DFT results

Calculations on L12 PtNi3 (+0.5% (001) biaxial strain) with DFT-r2SCAN yield a calculated electronic band gap of 0.00 eV.

Calculations on YLuO3 (space group R32, #155) (fixed YScO3 cell) with DFT-HSE06 yield a calculated minimum direct band gap of 6.308 eV.